DFT results

| Compound | Space group | Case | Method | Remark | Ionization energy [eV] |
|---|---|---|---|---|---|
| ZnMgO2 | R3m, rhombohedral | (11-20)-oriented surface, 6.5 Å thick layer | DFT-LDA | - | 5.89 |
| wurtzite InN | P63mc, hexagonal | (11-20)-oriented surface, 9.0 Å thick layer | revTPSS | - | 5.27 |
| 3R-MoSe2 | - | 2D form, 2L | HSE06@PBE | doubtful | 5.14 |
| beta-AlGaO3 | - | (100)-oriented surface, 5.8 Å thick layer | HSE06@PBE | - | 8.17 |